Computed values

Calculations on rhombohedral Ba3Sc4O9 (R-3) (+3% biaxial strain in the (11-20) plane) with r2SCAN+rVV10 yield a strain energy per atom of 21.57 meV atom⁻¹ and an average in-plane stress (σ_xx + σ_yy)/2 (tensile > 0) of 7.717 GPa.

With BEEF-vdW, we obtain for orthorhombic GaBiO4 (Cmmm) (+6.75% shear strain between [100] and [001]) a strain energy per atom of 8.564 meV atom⁻¹ and a stress in shear of 3.316 GPa.

With r2SCAN+D3(BJ), we obtain for Zr2SnS2Se4 (P3m1) (+2.4% uniaxial strain along [11-20], other dimensions held) a strain energy per atom of 5.251 meV atom⁻¹ and a uniaxial tensile stress (negative in compression) of 2.754 GPa.

With SCAN, we obtain for wurtzite cadmium telluride (-1% uniaxial strain along [0001]) a strain energy per atom of 0.413 meV atom⁻¹ and a uniaxial tensile stress (negative in compression) of -0.525 GPa.